crystal, symmetry, theory, remark, result
LiO2Cl, Cmcm, PBEsol, doubtful, directionally averaged hole effective mass (harmonic mean) 5.136 m_e
Al₂TeSe, "R3m, #160", rev-vdW-DF2, -, directionally averaged hole effective mass (harmonic mean) 0.332 m_e; Hill shear modulus 15.77 GPa; Hill-averaged Young's modulus 39.41 GPa; elastic tensor component C11 78.74 GPa; elastic tensor component C12 20.33 GPa
Sn₂Pb₂STe₂Se, "Pm, #6", rVV10, -, directionally averaged hole effective mass (harmonic mean) 0.445 m_e
Ba2MgO3, Immm, r2SCAN, doubtful, directionally averaged hole effective mass (harmonic mean) 1.595 m_e
Ca₂OTe, "P4/nmm, #129", r2SCAN-L, -, directionally averaged hole effective mass (harmonic mean) 0.797 m_e
Tl₂Cu₆Se₃S, "Cm, #8", HSE06, -, directionally averaged hole effective mass (harmonic mean) 0.430 m_e
BaMg3O4, Cmmm, LDA, -, directionally averaged hole effective mass (harmonic mean) 1.019 m_e
SnSiS₂Se₂, "C2, #5", WC, -, directionally averaged hole effective mass (harmonic mean) 0.758 m_e
CaYAsS, "R3m, #160", LMBJ, -, directionally averaged hole effective mass (harmonic mean) 0.476 m_e
BaCu₂HfSe₄, "I222, #23", r2SCAN, -, directionally averaged hole effective mass (harmonic mean) 0.583 m_e
Ag2MgGeSeTe3, Cm, r2SCAN, -, directionally averaged hole effective mass (harmonic mean) 0.212 m_e
Mg₂Zn₃CdSe₆, "P1, #1", PBEsol, -, directionally averaged hole effective mass (harmonic mean) 0.371 m_e; Hill shear modulus 19.74 GPa; Hill-averaged Young's modulus 52.98 GPa; maximum zone-centre vibrational frequency of the computational cell 285.1 cm-1; formation energy referenced to the Cmc21 phases of MgZn₂Se₃ and MgCd₂Se₃ 3.115 meV/atom; Poisson's ratio ν_H in the Hill approximation 0.342
Sr₂MnSnO₆, "I4/m, #87", r2SCAN+rVV10, doubtful, directionally averaged hole effective mass (harmonic mean) 1.556 m_e
NaIn₂I₃, "Immm, #71", r2SCAN, -, directionally averaged hole effective mass (harmonic mean) 0.464 m_e
Rb₃SbSe₄, "I4̄3m, #217", BEEF-vdW, -, directionally averaged hole effective mass (harmonic mean) 1.763 m_e; elastic tensor component C11 25.62 GPa; elastic tensor component C12 4.46 GPa; elastic tensor component C44 -1.29 GPa
Cd₂Zn₅Se₇, "R3m, #160", r2SCAN+D3(BJ)-ATM, -, directionally averaged hole effective mass (harmonic mean) 0.399 m_e